Crystal, Symmetry, System, Theory, Remark, Result
tetragonal Na1 Ru3 Si3 Y1, P4/nmm, -, DFT (r2SCAN), -, net moment 0.0 μB per atom
monoclinic lithium orthoantimonate (Li3SbO4), P2/c, -, DFT (r2SCAN), -, net moment 0.0 μB per atom
orthorhombic La3 Ni2 Si2, Immm, -, DFT (r2SCAN), -, density 6.06 g/cm³; energy above competing phases 48 meV/atom; cohesive energy 4.98 eV/atom; states at Fermi level 0.79 per eV per atom
SrGd2HfO6, Cmc21, (110) surface, DFT (r2SCAN), -, ionization potential 5.4 eV
In2WO6, P212121, interstitial H, "r2SCAN, against HSE06's band edges", -, "defect's donor level, below the conduction-band bottom 0.63 eV; defect's deepest level, from the nearer band edge 0.63 eV; formation energy of interstitial H⁺ at the valence-band top, from H2 gas -2.82 eV"
Pd4Pb, R-3m, (10-11) surface, DFT (r2SCAN), -, surface energy 1.2 J/m²
orthorhombic magnesium heptaboride (MgB7), Imma, (010) surface, r2SCAN+rVV10, from the mean of two faces 0.5 eV apart, semilocal ionisation energy 4.56 eV; semilocal electron affinity 2.90 eV
monoclinic B2 Cu2 I2 O3, C2, -, DFT (r2SCAN), -, density 4.41 g/cm³; energy above competing phases 40 meV/atom; cohesive energy 4.94 eV/atom
monoclinic C37 W35, Cm, -, DFT (LDA), -, net moment 0.0 μB per atom
triclinic Ba7 Ca8 O32 Zn1, P1, -, PBE0, -, energy of formation -1.8 eV per atom
FrLiAl4Sb2Te4, P1, -, r2SCAN+D4, -, density 4.72 g/cm³; energy above competing phases 31 meV/atom
orthorhombic H4Si2C2OF2 (021) surface, Imm2, -, r2SCAN+rVV10, -, surface energy 0.3 J/m²
rhombohedral Bi1 La2 Pb1, R-3m, -, r2SCAN+rVV10, -, density 7.98 g/cm³; energy above competing phases 96 meV/atom; cohesive energy 4.48 eV/atom; states at Fermi level 0.74 per eV per atom
gamma-indium(II) selenide (01-18) surface, R3m, -, DFT (r2SCAN), perhaps lowered by a distortion, surface energy 0.4 J/m²
tetragonal Hg1 K2 O2, I4/mmm, -, hybrid DFT (HSE06), -, calculated band gap 3.4 eV
low-pressure magnesium boronitride, -, -, "r2SCAN+U, scaled to measurement", -, energy of Mn²⁺'s emission from r2SCAN+U 2.23 eV